Computed values

## orthorhombic Lu$_5$TiZn$_6$ in Immm, No. 71
DFT-r2SCAN results
average DOS within approximately ±0.4 eV of the Fermi level: 0.597 states/eV per atom
spin polarization near the Fermi level: 0.37 %
Hill-averaged shear modulus G$_H$: 42.23 GPa
modulus of elasticity (Hill average): 106.8 GPa
largest on-site spin moment: 1.295 μB
ν$_{VRH}$: 0.265

## tetragonal Ga$_7$N$_5$P$_2$ in I-4m2, No. 119, +2% strain along [001], no Poisson relaxation
DFT-r2SCAN results
average DOS within approximately ±0.4 eV of the Fermi level: 0.065 states/eV per atom
strain energy E$_s$: 3.327 meV per atom
stress along the uniaxial loading direction (positive for tension): 4.079 GPa